First-principles data

## CoNi₅O₆ (P-3m1, no. 164), (0001) plane strained biaxially by +2.4%, remaining dimensions unchanged
PET-OMat-S (machine-learned potential) results
strain-induced change in total energy: 13.83 meV per atom
mean biaxial stress (tension positive): 9.319 GPa

## InGaN2 (P3m1), +2% biaxial strain in the (0001) plane
PBE results
strain-induced change in total energy: 9.056 meV per atom
mean biaxial stress (tension positive): 5.183 GPa

## KLaC₂O₆ (Cm, no. 8), under biaxial strain of +3% in the (001) plane
PBEsol results
strain-induced change in total energy: 5.385 meV per atom
mean biaxial stress (tension positive): 2.308 GPa

## stishovite (SiO2) (P42/mnm), +2.4% shear strain between [001] and [100]
BKS (force field) results
strain-induced change in total energy: 3.774 meV per atom
τ: 6.598 GPa

## lithium niobate (LiNbO₃) (P4mm, no. 99), applied [001]–[110] shear of +2.25%
revPBE results
remark: doubtful: it relaxed to a cell whose proportions differ from the given one's by over 8%
strain-induced change in total energy: 0.444 meV per atom
τ: 0.471 GPa

## Ga2AlN3 (P3m1), +1.5% biaxial strain in the (0001) plane, other dimensions held
PET-OMat-S+D3(BJ) (machine-learned potential) results
strain-induced change in total energy: 7.123 meV per atom
mean biaxial stress (tension positive): 6.603 GPa

## Zn₃S₂Se (C222, no. 21), -1.2% axial strain in the [010] direction
Stillinger-Weber (force field) results
remark: doubtful: it relaxed to a cell whose proportions differ from the given one's by over 8%
strain-induced change in total energy: 0.373 meV per atom
uniaxial tensile stress (negative in compression): -0.551 GPa

## V₂MnCoAs₂ (R3m, no. 160), under biaxial strain of -1.5% in the (11-20) plane
PBE results
strain-induced change in total energy: 6.458 meV per atom
mean biaxial stress (tension positive): -5.051 GPa

## Cd2SSe (P3m1), -3% biaxial strain in the (0001) plane
MACE-MPA-0 (machine-learned potential) results
strain-induced change in total energy: 12.53 meV per atom
mean biaxial stress (tension positive): -2.431 GPa

## V₃Mn₃Sn₂ (Amm2, no. 38), (001) plane strained biaxially by +1.6%, remaining dimensions unchanged
SevenNet-l3i5 (machine-learned potential) results
strain-induced change in total energy: 6.452 meV per atom
mean biaxial stress (tension positive): 4.165 GPa

## ordered Hg₀.₂₅Zn₀.₇₅S₀.₅Se₀.₅ (Cm, no. 8), -1.5% axial strain in the [100] direction
PBEsol results
strain-induced change in total energy: 1.481 meV per atom
uniaxial tensile stress (negative in compression): -1.225 GPa

## CuCoPtNi (Pmmm, no. 47), under biaxial strain of +1.5% in the (100) plane
PET-OMat-S (machine-learned potential) results
strain-induced change in total energy: 3.387 meV per atom
mean biaxial stress (tension positive): 2.824 GPa

## ordered Zr₀.₅Ti₀.₅Si (Pmc2₁, no. 26), +1% axial strain in the [001] direction
PET-OMAD-S (machine-learned potential) results
strain-induced change in total energy: 0.798 meV per atom
uniaxial tensile stress (negative in compression): 1.534 GPa

## ordered In₀.₂₅Ga₀.₂₅Al₀.₅N (P-42m, no. 111), +0.8% axial strain in the [001] direction
PBEsol results
strain-induced change in total energy: 0.317 meV per atom
uniaxial tensile stress (negative in compression): 1.151 GPa

## IrO2, sheet, +2% biaxial strain in its plane
PBEsol results
remark: doubtful
strain-induced change in total energy: 14.01 meV per atom

## ordered LuTa₀.₅Nb₀.₅O₄ (Immm, no. 71), +2.4% [001] uniaxial strain, lateral dimensions fixed
PET-OMAD-S (machine-learned potential) results
strain-induced change in total energy: 3.048 meV per atom
uniaxial tensile stress (negative in compression): 3.232 GPa

## MgZn₆O₇ (C2/m, no. 12), -2.4% axial strain in the [010] direction
MACE-MPA-0+D3(BJ) (machine-learned potential) results
strain-induced change in total energy: 3.991 meV per atom
uniaxial tensile stress (negative in compression): -5.406 GPa

## ordered Zn₀.₅Cd₀.₅O (Cm, no. 8), under biaxial strain of -2% in the (010) plane
PET-OMAD-S (machine-learned potential) results
strain-induced change in total energy: 4.201 meV per atom
mean biaxial stress (tension positive): -2.270 GPa

## ordered LiCd₀.₅Zn₀.₅F₃ (R3, no. 146), under biaxial strain of -0.5% in the (11-20) plane
SevenNet-l3i5 (machine-learned potential) results
strain-induced change in total energy: 0.161 meV per atom
mean biaxial stress (tension positive): -0.445 GPa

## Co5Pd2 (C2/m), -1.5% biaxial strain in the (100) plane
MACE-MPA-0 (machine-learned potential) results
strain-induced change in total energy: 5.899 meV per atom
mean biaxial stress (tension positive): -5.232 GPa

## zinc-blende aluminum phosphide (F-43m, no. 216), +1.5% [001] uniaxial strain, lateral dimensions fixed
LDA results
strain-induced change in total energy: 1.760 meV per atom
uniaxial tensile stress (negative in compression): 1.958 GPa

## hexagonal cadmium selenide, under biaxial strain of +0.8% in the (11-20) plane
PET-OMAD-S (machine-learned potential) results
strain-induced change in total energy: 0.721 meV per atom
mean biaxial stress (tension positive): 0.533 GPa

## ordered RuGe₀.₂₅Si₀.₇₅ (R3, no. 146), under biaxial strain of +3% in the (11-20) plane
PBE results
strain-induced change in total energy: 26.49 meV per atom
mean biaxial stress (tension positive): 10.00 GPa

## ordered W₀.₅Mo₀.₅Se₂ (P-6m2, no. 187), under biaxial strain of +2.25% in the (0001) plane
GFN1-xTB (tight binding) results
strain-induced change in total energy: 10.53 meV per atom
mean biaxial stress (tension positive): 3.730 GPa